Computed values

At the r2SCAN on r2SCAN+rVV10 geometries level, a C atom (bonded to H, N and 2 C; one of 4 alike) of gaseous bis(N,N'-diisopropylacetamidinato)magnesium (Mg(iPr-amd)2) (molecule in vacuo) shows a ground-state Bader charge of C of 0.45 e and an atoms-in-molecules (AIM) charge on C with the core vacancy present and its charge counted of -0.70 e.
At the transition-state theory on optB88-vdW//r2SCAN+rVV10 level, the reaction [CH3S]* + HfCp(NMe2)3 → NMe2* + [CH3S]Hf(C5H5)(NMe2)2 (HfCp(NMe2)3 = (cyclopentadienyl)tris(dimethylamido)hafnium) at a full inhibitor layer of methanethiol (bound by MeSH → CH3S* + ½ H2; 6.3 per nm²) on bare (0001) face of ruthenium (supercell area 1.57 nm², p_gas = 10 Pa) (remark: not checked against measurements; from a constrained structure, not a true saddle; the final products' energy is unknown; with estimated vibrations) shows a log10 of the net rate per site in s⁻¹ at 150 °C, ignoring competing reactions of -36.5, a log10 of the net rate per site in s⁻¹ at 250 °C, ignoring competing reactions of -30.9 and a log10 of the net rate per site in s⁻¹ at 350 °C, ignoring competing reactions of -27.0.
According to RPBE, the jump of one host Ta atom into a neighboring Ta vacancy in Ta2Si (space group I4/mcm) (2.94 Å jump with fractional vector -0.17, 0.17, 0.5) (remark: not checked against measurements) has a saddle-point energy relative to the initial state of 2.82 eV.
According to r2SCAN-D4//ωB97X-D3(BJ), gaseous NbF2Cl (name: chlorodifluoroniobium) (remark: the singlet is spin-contaminated, so the true gap may differ much) has an E(singlet) − E(triplet) of 0.16 eV.
According to r²SCAN, an O atom (bonded to 2 Ga and 1 Zn at 1.82 to 2.05 Å) (the higher in coupling of 2 such) in amorphous gallium-zinc oxide (5:1 Ga:Zn) (melt-quench model no. 2, without defects) (remark: such values missed their lab check; a learned potential made the glass) has an electric quadrupole coupling constant C_Q of the O-17 nucleus of 6.06 MHz and an electric-field-gradient (EFG) asymmetry η of 0.67.
At the r²SCAN level, a hydrogen interstitial in Au-Al compound AuAl₂ (space group Fm3̄m) (other low-energy H site, coordination shell 1 Au + 2 Al, distance to nearest ideal Al position 1.56 Å) (remark: not checked against measurements) shows a relative energy E_rel with respect to the site most favoured by r2SCAN (H with 1 Au and 2 Al neighbours, no zero-point correction) of 0.00 eV.
At the PBEsol on r2SCAN geometries level, an extra K atom in amorphous Al2O3 (charge +1, mean over cells) (remark: not checked against measurements; a learned potential made the glass; a lower path may be missing) shows an overall barrier to travel 10 Å from the most stable position of 3.72 eV.
At the r²SCAN level, a single interstitial Sb atom in a-InGaZnO₄ (charge state q = +5, arithmetic mean over cells) (remark: a learned potential made the glass; a saddle is unconfirmed) shows a Sb Bader charge, transition-state configuration of migration of 2.85 e, a total magnetic moment at the transition state of migration of 0 μ_B, a first-neighbor distance of Sb at the saddle point for migration of 1.89 Å and a host strain energy at the saddle point of the hop of 12.70 eV.
At the HSE06 + one-dimensional multiphonon theory level, Co on Hf's site in HfZrO4 (space group Pc) (net spin 4 μB at charge +1 and 5 μB at charge 0, in a metastable form at charge +1) (remark: the same atoms are lower as another defect; may be a broken-symmetry spin state; the host also self-traps holes; from an extrapolated curve; near or past the s-wave limit, so it only shows fast capture; such values missed their lab check badly, and real capture can be far faster) shows a direct nonradiative multiphonon hole capture cross section at T = 300 K, initial charge state 0 of 3.6e-15 cm², a direct nonradiative multiphonon hole capture cross section at T = 150 K, initial charge state 0 of 2e-15 cm², a direct nonradiative multiphonon hole capture cross section at T = 450 K, initial charge state 0 of 5.2e-15 cm², a hole capture coefficient Cp at 300 K by direct multiphonon capture, initial charge state 0 of 2.7e-08 cm³/s and an apparent activation energy Eσ for hole capture at charge 0, from the cross-section near 300 K of 0.03 eV.
At the PBEsol ΔSCF on r2SCAN geometries level, a complex of a substitutional germanium impurity and a sodium interstitial in Si (charge +1, atom: Ge with 4 Si at 2.35 to 2.48 Å and 1 Na at 2.51 Å, part of the defect) (remark: such values missed their lab check; one k-point can split like atoms by about 0.3 eV) shows a Ge 2p BE shift referenced to the germanium-on-silicon defect with charge 0 of 0.47 eV.
According to scalar-relativistic CCSD(T), a free pair of neutral aluminum and argon atoms (most stable electronic state found, E = 0 for the dissociated atoms) (remark: not checked against measurements) has an interatomic potential energy U(r) at r = 1.6 Å of 7.670 eV, an interatomic potential energy U(r) at r = 1.8 Å of 3.841 eV, an interatomic potential energy U(r) at r = 2 Å of 2.047 eV, an interatomic potential energy U(r) at r = 2.2 Å of 1.140 eV, an interatomic potential energy U(r) at r = 2.4 Å of 0.643 eV and an interatomic potential energy U(r) at r = 2.6 Å of 0.354 eV.
According to harmonic transition-state theory on r2SCAN+rVV10//rev-vdW-DF2, C₂H₅(a) → C₂H₄(a) + H(a) on the Si-terminated (110) face of Mo₃Si (remark: the same calculation in rev-vdW-DF2 missed its lab check on barriers) has a log10 of the rate constant of the forward reaction in s⁻¹ at 200 °C of 0.6, a log10 of the rate constant of the forward reaction in s⁻¹ at 300 °C of 2.6, a log10 of the rate constant of the forward reaction in s⁻¹ at 400 °C of 4.0 and a base-10 logarithm of the per-site reverse rate constant in s⁻¹ at 300 °C and unit coverages of 9.1.